Calculated properties

| Formula | Symmetry | Case | Functional | Remark | Result |
|---|---|---|---|---|---|
| gaseous PtH2 | - | name: platinum dihydride | ωB97M-V//ωB97X-D3(BJ) | - | multiplicity of the most stable spin state 1 |
| Hf(NH)Cl/HfN(100) with mixed Hf/N termination | - | - | rev-vdW-DF2 | this method missed its lab check | E_form using solid Hf and HCl, NH3 and H2 gases as references -3.32 eV |
| silanol-terminated SiO2 (α-cristobalite, (101) face) with 4.9 single ≡Si–OH sites per nm² | - | C atom (in C4H10AlO4; bonded to H, O and 2 C) of the adsorbed product of the step O-AlMe(OiPr)* + O3 → O-Al(OiPr)(OOOMe)* (earlier: AlMe2(OiPr) monomer binds at O-H and loses Me as CH4), at a coverage of 0.61/nm² | r2SCAN ΔSCF on r2SCAN+rVV10 geometries | not checked against measurements; the product may have lower forms | ΔE_B(C 1s) relative to C bound to H, O and 2 C in the free Me2Al(OiPr) molecule 0.05 eV; initial-state part of the C 1s shift (relative to C bonded to H, O and 2 C in gaseous AlMe2(OiPr)) 0.65 eV; final-state (screening) part of the C 1s shift (relative to C bonded to H, O and 2 C in gaseous AlMe2(OiPr)) -0.60 eV |
| interstitial iron within the layer of free-standing single-layer 2H-WSe2 | - | - | dielectric-dependent range-separated hybrid r2SCAN | - | most stable charge state for E_F at midgap 0.00 e; largest stable q (signed) 1 e; lower limit of the stable charge-state range -1 e |
| gas-phase reaction HfCp2(OH)2 → HfCp2(OH) + OH | - | - | a collision-limit estimate on ωB97M-V//PBE0-D3(BJ) | not checked against measurements | upper-bound log10 k(p→∞) at 200 °C, with k in s⁻¹ -32.9; upper-bound log10 k(p→∞) at 300 °C, with k in s⁻¹ -23.9; upper-bound log10 k(p→∞) at 400 °C, with k in s⁻¹ -17.6 |
| gaseous IrOBr | - | name: bromooxoiridium | CCSD(T)//ωB97X-D3(BJ) | not checked against measurements; spin-contaminated; a ground state's spin is unsure | AEA 2.64 eV |
| one Sb atom on free-standing monolayer h-BN with a single N vacancy | - | - | RPBE on r2SCAN+rVV10 geometries | not checked against measurements | activation energy for passing through the sheet from above, starting from the landing site 6.57 eV; through-layer migration barrier for an atom landing on the lower face, relative to its landing site 6.56 eV |
| TiF4 adsorbed on bare RuAl(110) | - | coverage 1.00 per nm², intact | rev-vdW-DF2 | - | shortest Ti_ads–Ru_surf bond distance 2.38 Å |
| bare α-Al2O3(0001) | - | ordered monolayer of the sulfonic acid C12H26O3S (R-SO3H → RSO3* + H*, R = dodecyl, H* on a surface anion), 5.11 molecules per nm², 1 per cell | rev-vdW-DF2 | - | no. of gauche bonds in tails 0 per cell; mean count of surface attachment bonds 2 per molecule; average O–Al bond length (molecule–surface) 1.99 Å |
| CH3CH* → CH3* + CH* on Si-terminated NbSi2(10-12) | - | - | rev-vdW-DF2 | not checked against measurements | ΔE_rxn (species adsorbed separately) -0.45 eV |
| gaseous SrCl2⁻ | - | doublet, anion of: strontium dichloride | ωB97X-D3(BJ) | - | E_ZPE 0.036 eV |
| wurtzite AlN | No. 186 | indium substituting for aluminum, neutral charge state | DFT-r2SCAN | - | In self-force constant along the softest principal axis 19.2 eV/Å²; In self-force constant in the principal direction of intermediate stiffness 21.4 eV/Å²; on-site IFC of In (stiffest axis) 21.4 eV/Å² |